DFT results

Q: What does r2SCAN meta-GGA give for CdZnSSe (P3m1, No. 156)?
A: The electron band mass is 0.14 m_e.

Q: What does r²SCAN+rVV10 give for NbMoN2 (Pmm2, No. 25)?
A: The D(E) averaged from about 0.2 eV below to about 0.2 eV above E_F is 0.394 states/eV per atom and the ⟨v_F⟩ is 4.641 10⁵ m/s.

Q: What does DFT-LDA give for Mg2HgZnS4 (Cm, No. 8) (remark: doubtful: it includes the strain energy of another functional's geometry)?
A: The formation energy from the elements is -0.97 eV per atom.

Q: What does DFT-LDA give for BaCaZr2O6 (P4/mmm)?
A: The formation energy from the elements is -3.68 eV per atom.

Q: What does EAM (force field) give for TiNi2Cu (Fm-3m, No. 225)?
A: The c11 is 113.2 GPa, the c12 is 118.9 GPa and the c44 is 85.62 GPa.

Q: What does GGA-PBE give for Sr2NiCoO6 (P4/mmm, No. 123) (-3.6% biaxial strain in the (100) plane, other dimensions held)?
A: The D(E) averaged from about 0.2 eV below to about 0.2 eV above E_F is 0.793 states/eV per atom, the spin polarization ratio near the Fermi energy is -77.33 %, the maximum local spin moment is 1.860 Bohr magnetons, the strain energy per atom is 34.38 meV per atom and the ⟨σ_∥⟩ (tension positive) is -14.82 GPa.

Task: estimate the MS2 result for MnAl (Pm-3m).
Answer: magnetic moment 0.96 μB/atom

Task: estimate the DFT-LDA result for AlB3N3As (Pmm2, No. 25) (on the lattice of AlB3N3P).
Answer: computed minimum vertical band gap 0.617 eV

Task: estimate the DFT-LDA result for SnPbSSe (Pm, No. 6).
Answer: electron band mass 0.13 m_e

Task: estimate the HSE03+SOC result for ordered Al0.5Ga0.5As (P4/mmm, No. 123).
Answer: computed energy gap 0.00 eV

Task: estimate the DFT-LDA result for MgMn2S4 (Fd-3m, No. 227) (-4.5% uniaxial strain along [110], other dimensions held).
Answer: magnetic moment 0.57 μB/atom

Task: estimate the GGA-PBE result for a nanosheet of ordered InSe0.5S0.5 (remark: doubtful).
Answer: conduction band minimum below the vacuum level 4.70 eV

Q: What does GGA-PBE give for NbCo3 (Pm-3m) (on the lattice of NbRu3) (remark: without LO-TO splitting)?
A: The maximum zone-center phonon frequency (no LO-TO splitting) is 122 cm⁻¹.

Q: What does RPBE give for Pb3Si (P-4m2, No. 115)?
A: The volume per atom is 38.3 Å3/atom.

Q: What does GLLB-SC give for rock-salt KBr (Fm-3m, No. 225)?
A: The hole effective mass m_h* harmonically averaged over directions is 1.731 m_e.

In the lab, Mg3Sb2 (P-3m1) shows a formation enthalpy of -68.1 kcal/mol, or -0.591 eV/atom.
Task: estimate the PBE+D3 result for Mg3Sb2 (P-3m1, No. 164).
Answer: formation energy from the elements -0.39 eV per atom